Calculated properties

[r2SCAN] Pt2Si1.5Sn1.5 in P63/mmc, hexagonal, disordered solid solution: ΔE_mix = 49.6 meV/atom, regular-solution interaction parameter = 0.331 eV per shared site, volumetric mass density = 10.74 g/cc, excess volume relative to Vegard's law = 1.5 %
[r2SCAN] Ir1−xCux (x = 0.508) in Fm-3m, cubic, disordered solid solution: ΔE_mix = 109.5 meV/atom, regular-solution interaction parameter = 0.438 eV per shared site, volumetric mass density = 16.14 g/cc, excess volume relative to Vegard's law = 2.4 %
[r2SCAN] ZnxMn1−xSe (x = 0.5) in F-43m, cubic, disordered solid solution: ΔE_mix = 11.8 meV/atom, regular-solution interaction parameter = 0.094 eV per shared site, net spin magnetization = 0.00 μ_B/atom, volumetric mass density = 4.84 g/cc, excess volume relative to Vegard's law = 0.3 %
[r2SCAN+rVV10] CdSe1−xSx (x = 0.257) in F-43m, cubic, disordered solid solution: ΔE_mix = 2.8 meV/atom, regular-solution interaction parameter = 0.029 eV per shared site, volumetric mass density = 5.42 g/cc, excess volume relative to Vegard's law = -0.1 %
[r2SCAN] W1.25V3.75Si3 in I4/mcm, tetragonal, disordered solid solution: ΔE_mix = -29.5 meV/atom, regular-solution interaction parameter = -0.251 eV per shared site, volumetric mass density = 7.94 g/cc, excess volume relative to Vegard's law = 0.2 %
[r2SCAN+rVV10] PbxCd1−xSe (x = 0.943) in Fm-3m, cubic, disordered solid solution: ΔE_mix = 4.2 meV/atom, regular-solution interaction parameter = 0.157 eV per shared site, volumetric mass density = 8.15 g/cc, excess volume relative to Vegard's law = 0.1 %
[r2SCAN] Sc5Ge2.25Sn0.75 in P63/mcm, hexagonal, disordered solid solution: ΔE_mix = 14.3 meV/atom, regular-solution interaction parameter = 0.204 eV per shared site, volumetric mass density = 4.73 g/cc, excess volume relative to Vegard's law = 0.2 %
[r2SCAN] Gd0.5Ho1.5Ti2O7 in Fd-3m, random alloy: ΔE_mix = 0.4 meV/atom, regular-solution interaction parameter = 0.012 eV per shared site, net spin magnetic moment excluding Ho 4f moments = 0.00 μ_B/atom, volumetric mass density = 6.91 g/cc, excess volume relative to Vegard's law = 0.1 %
[r2SCAN] CaSr3IrO6 in R-3c, random alloy: ΔE_mix = 10.5 meV/atom, regular-solution interaction parameter = 0.153 eV per shared site, net spin magnetization = 0.09 μ_B/atom, volumetric mass density = 6.24 g/cc, excess volume relative to Vegard's law = 0.3 %
[r2SCAN] (LuxBi1−x)2Ru2O7 (x = 0.25) in Fd-3m, cubic, disordered solid solution: ΔE_mix = -0.8 meV/atom, regular-solution interaction parameter = -0.023 eV per shared site, net spin magnetization = 0.00 μ_B/atom, volumetric mass density = 8.70 g/cc, excess volume relative to Vegard's law = 1.0 %
[r2SCAN+rVV10] SnxCr1−xSe2 (x = 0.619) in P-3m1, trigonal, disordered solid solution: ΔE_mix = 32.1 meV/atom, regular-solution interaction parameter = 0.408 eV per shared site, net spin magnetization = 0.31 μ_B/atom, volumetric mass density = 5.90 g/cc, excess volume relative to Vegard's law = -1.3 %
[r2SCAN] Sc0.233Ca0.767S in Fm-3m, random alloy: ΔE_mix = 44.5 meV/atom, regular-solution interaction parameter = 0.498 eV per shared site, volumetric mass density = 2.82 g/cc, excess volume relative to Vegard's law = -0.9 %
[r2SCAN] Hf1.25Ti3.75Si4 in P41212, random alloy: ΔE_mix = 17.8 meV/atom, regular-solution interaction parameter = 0.171 eV per shared site, volumetric mass density = 6.02 g/cc, excess volume relative to Vegard's law = 0.5 %
[r2SCAN+rVV10] CdxZn1−xSnAs2 (x = 0.65) in I-42d, tetragonal, disordered solid solution: ΔE_mix = 5.6 meV/atom, regular-solution interaction parameter = 0.098 eV per shared site, volumetric mass density = 5.63 g/cc, excess volume relative to Vegard's law = 0.0 %
[r2SCAN] HfxTa1−xC (x = 0.5) in Fm-3m, cubic, disordered solid solution: ΔE_mix = -29.4 meV/atom, regular-solution interaction parameter = -0.236 eV per shared site, volumetric mass density = 13.57 g/cc, excess volume relative to Vegard's law = -0.5 %
[r2SCAN] CuIn0.75B0.25Se2 in I-42d, random alloy: ΔE_mix = 34.5 meV/atom, regular-solution interaction parameter = 0.736 eV per shared site, volumetric mass density = 5.74 g/cc, excess volume relative to Vegard's law = -0.1 %